Computed values

crystal, symmetry, system, functional, result
Sc4BSe3, #166, -, r2SCAN, formation energy -1.45 eV per atom
wurtzite ZnSe, -, Sb dopant on a Se site, "the study of a defect (r2SCAN, against HSE06's band edges)", "defect's formation energy in mid-gap, under the growth that favours it 1.03 eV"
AgCdInSe3, Cm, -, HSE06, computed band gap 0.74 eV
CaFeO(AsO4), P212121, (010) surface, r2SCAN+U, surface energy 0.71 J/m²
ordered Ta2.5Nb2.5W, #12, -, r2SCAN, shear modulus 55 GPa; Young's modulus 153 GPa
(0001)-oriented CuK5Sb2 surface, #166, -, r2SCAN, ionization energy 1.87 eV
RuCo3Sc4, #229, -, r2SCAN, magnetic moment 0.00 μB per atom
AgPt5Si, #123, C in an interstitial position, r2SCAN, binding energy of one added C atom -1.70 eV; volume that one added C atom takes up 8.9 Å³; change of the cell's net moment with one C atom added 0.00 μB
(310)-oriented lanarkite-type MoPb2O5 surface, -, -, r2SCAN, surface energy 0.35 J/m²
Ni4Zn3Mg24CaO32, #139, -, r2SCAN+U, magnetic moment 0.00 μB per atom
NbY3O7, #20, -, HSE06, computed band gap 4.52 eV
Ba3Bi2P4O16, #15, -, HSE06, formation energy -2.53 eV per atom